DFT results

TiOs2Sn in Fm-3m
functional: r2SCAN
min. optical phonon freq. at Γ (imag. as negative): 178.4 cm^-1

In5GaAs2P2Sb2 in C2
functional: PBEsol
longitudinal sound velocity vl (polycrystalline): 4.080 km/s
polycrystalline transverse sound velocity: 2.195 km/s
Debye characteristic temperature from elastic data: 239.7 K

VOCl in Pmmn
functional: HSE12
computed energy band gap: 3.3 eV
experiment: band gap = 2.0 eV (bulk)

CaLa2Li3 in P4/mmm
functional: r2SCAN+SOC
density of states within about 0.2 eV of the Fermi energy: 1.242 states/eV per atom